Fe2P-type Pt<sub>2</sub>Ge (space group P-62m)
functional: r2SCAN
ΔH<sub>f</sub>: -0.36 eV per atom

Ba<sub>2</sub>CdIn (space group Fm-3m)
functional: PBEsol
lowest zone-centre optic mode frequency (negative when imaginary): 54.69 1/cm

FeBi<sub>2</sub> (space group Pnnm)
functional: PBEsol
remark: doubtful: it relaxed to a cell whose proportions differ from the given one's by over 8%
polycrystalline longitudinal elastic wave velocity v<sub>l</sub>: 3.433 km/s
S-wave velocity of the polycrystalline material: 1.978 km/s
Debye temperature Θ<sub>D</sub> from the average sound velocity: 231.4 K

InAlTe<sub>3</sub> (space group P2<sub>1</sub>/m)
functional: r2SCAN
remark: without LO-TO splitting
maximum zone-center phonon frequency (no LO-TO splitting): 393 1/cm

Ta<sub>2</sub>Zr<sub>2</sub>GeSi (space group P4mm)
functional: optB88-vdW
ΔH<sub>f</sub>: -0.21 eV per atom

CaMg3C4N8 (space group R-3m)
functional: PET-OMAD-S (machine-learned potential)
G<sub>Hill</sub>: 25.73 GPa
Hill Young's modulus E<sub>H</sub>: 70.65 GPa
elastic stiffness constant C<sub>11</sub>: 131.0 GPa
elastic stiffness constant C<sub>12</sub>: 45.00 GPa
elastic stiffness constant C<sub>13</sub>: 60.21 GPa
elastic stiffness constant C<sub>33</sub>: 308.5 GPa

ScCdPd<sub>4</sub> (space group F-43m)
functional: MACE-MPA-0 (machine-learned potential)
remark: without LO-TO splitting
maximum zone-center phonon frequency (no LO-TO splitting): 278 1/cm

RuB (space group P-6m2), +3.6% biaxial strain in the (11-20) plane, other dimensions held
functional: r2SCAN
lowest zone-centre optic mode frequency (negative when imaginary): 431.8 1/cm

CaAgCuSi2 (space group F222)
functional: HISS+SOC
density of states within about 0.4 eV of the Fermi energy: 0.243 states/eV per atom

In<sub>2</sub>Se<sub>2</sub>BrI (space group Cm)
functional: PET-OMat-S+D3(BJ) (machine-learned potential)
remark: without LO-TO splitting
maximum zone-center phonon frequency (no LO-TO splitting): 232 1/cm

TaWTiC3 (space group R3)
functional: HSE06
computed VBM–CBM gap: 0.00 eV

CoFe<sub>8</sub> (space group I4/mmm)
functional: PBEsol+DMFT
largest long-lived d-shell local moment in the paramagnetic state: 0.629 μB
largest instantaneous d-shell magnetic moment: 1.926 μB
quasiparticle mass renormalisation: 1.862